DFT results

[PBE force theorem, Monte Carlo] cubic TlMnCl3, transition: Néel: Néel temperature by the force theorem = 469 K [experimental value: TlMnCl3 (phase not stated): Néel temperature 120 K (magnetometry)]